Simulation summary

Calculations on a (100)-oriented GaSb surface (space group I-4m2) (16.3 Å thick) with LDA (remark: doubtful: it includes the strain energy of another functional's geometry) yield a surface energy σ of 0.56 J m-2. With PBEsol, we obtain for a (11-20)-oriented AlGa₂Sb₃ surface (space group P3m1) (6.6 Å thick) (remark: doubtful: it includes the strain energy of another functional's geometry) a surface energy σ of 0.63 J m-2. Calculations on a (11-20)-oriented CuCoTi₂Sb₂ surface (space group R3m) (6.3 Å thick) with PBEsol yield a surface energy σ of 1.25 J m-2. Calculations on a (110)-oriented Co₂MoTa surface (space group Pmmm) (6.5 Å thick) with PBE (remark: doubtful: it includes the strain energy of another functional's geometry) yield a surface energy σ of 2.70 J m-2. Calculations on a (001)-oriented simple cubic Ge surface (space group Pm-3m) (16.3 Å thick) with RPBE (remark: doubtful: it includes the strain energy of another functional's geometry) yield a surface energy σ of 0.30 J m-2. In experiments on Ge (Fd-3m), the surface energy is 1.06 J/m² ({111} implied). Calculations on the (11-20) surface of NiAl7 (space group P-6m2) (5.7 Å film) with PET-OMat-S (machine-learned potential) yield a surface energy σ of 1.01 J m-2. Calculations on a (001)-oriented Pt2Mo-type Ni₂Mo surface (15.2 Å thick) with SevenNet-l3i5 (machine-learned potential) yield a surface energy σ of 2.56 J m-2. Calculations on a (100)-oriented tetragonal rutile VO₂ surface (4.5 Å thick) with r2SCAN (remark: doubtful: it includes the strain energy of another functional's geometry) yield a surface energy σ of 1.02 J m-2. Calculations on a (11-20)-oriented ordered Cd₀.₅Hg₀.₅Se₀.₅Te₀.₅ surface (space group R3m) (6.8 Å thick) with PBE yield a surface energy σ of 0.18 J m-2. With revPBE, we obtain for a (010)-oriented NiCo₃Si₂ surface (space group P2₁/m) (3.7 Å thick) (remark: doubtful: it includes the strain energy of another functional's geometry) a surface energy σ of 2.12 J m-2. Calculations on a (001)-oriented B27 TiSi surface (7.4 Å thick) with PBEsol (remark: doubtful: it includes the strain energy of another functional's geometry) yield a surface energy σ of 2.71 J m-2. Calculations on a (010)-oriented ordered Ge₀.₅Sn₀.₅O₂ surface (space group Cmmm) (13.3 Å thick) with PBE yield a surface energy σ of 0.93 J m-2. With LDA, we obtain for a (100)-oriented WHfO₄ surface (space group Cmmm) (10.1 Å thick) (remark: doubtful: it includes the strain energy of another functional's geometry) a surface energy σ of 1.43 J m-2. Calculations on a (11-20)-oriented MgBC surface (space group P-6m2) (4.3 Å thick) with PBEsol yield a surface energy σ of 1.78 J m-2. With PBEsol, we obtain for a (100)-oriented ScBSe₃ surface (space group I-4m2) (7.2 Å thick) a surface energy σ of 0.39 J m-2. With PBE, we obtain for the (0001) surface of hcp Pd (space group P63/mmc) (11.4 Å film) a surface energy σ of 1.24 J m-2. Measurements on Pd (fcc, Fm-3m) find a mean surface energy of 2.1 J/m².